At the revTPSS level, RuVCN in P6_3mc shows a near-Fermi-level density of states (DOS, window half-width ≈ 0.2 eV) of 0.660 states/eV per atom.
At the PBEsol level, Ru2FeNi in C2/m (+1.2% biaxial strain in the (001) plane) shows a distance from iron to the furthest atom in its first coordination sphere of 2.623 angstrom and an ε_zz (z normal to the (001) plane) of -1.061 %.
According to GW (G₀W₀@PBE), Sn2GeSiO8 in Cmmm (+1.2% uniaxial strain along [001]) has a calculated electronic band gap of 3.1 eV.
At the optB88-vdW level, In2PAs in P-4m2 (at 2 GPa) shows a cell volume per atom of 27 Å3/atom.
At the LDA level, Ge2STe in R-3m shows a cell volume per atom of 22 Å3/atom.
According to r2SCAN, rock-salt ZrN in Fm-3m (+1% biaxial strain in the (001) plane) has a calculated electronic band gap of 0.0 eV. Experimentally, unstrained ZrN (NaCl type, Fm-3m) has a band gap of 0 eV (a metal, no gap).
According to LDA, In2ScAlN4 in Pm (+3% biaxial strain in the (100) plane) has a calculated electronic band gap of 1.1 eV.
According to BLYP, K2SrNiN6O12 in Fm-3 (at 4.5 GPa) has a net spin moment of 0.1 μB per atom.
According to SevenNet-0 (machine-learned potential), CaCdAsI in Pmm2 (at 1 GPa) has a cell volume per atom of 37 Å3/atom.
According to PBEsol, MnTe in Cmcm (-2.4% uniaxial strain along [010]) has a net spin moment of 0.0 μB per atom.
At the PBEsol level, Na3AsS3 in R3c shows a density of 2.644 g/cm3, a mean nearest-neighbor separation of 2.506 angstrom, a lattice parameter along the a axis of 11.34 angstrom, a lattice constant c of 8.127 angstrom and a mean bond length between the Na site and its 3 nearest neighbours of 2.818 angstrom. Experimentally, Na3AsS3 (P213) has a density of 2.47 g/cm³.
At the rev-vdW-DF2 level, Zr3SSe5 in P3m1 shows a formation enthalpy of -1.4 eV per atom.